Calculated properties

rev-vdW-DF2 gives MoO(PhEt) adsorbed on Mo(111) (PhEt: ethylbenzene) a shortest bond between an Mo atom of the adsorbate and an Mo atom of the surface of 2.60 Å, a shortest interfacial C–Mo bond, adsorbate C to surface Mo of 2.23 Å, a shortest interfacial H–Mo bond, adsorbate H to surface Mo of 2.08 Å, a shortest interfacial O–Mo bond, adsorbate O to surface Mo of 1.90 Å, a maximum C–C bond distance in the adsorbate of 1.52 Å and a longest Mo–C bond in the adsorbed species of 2.50 Å.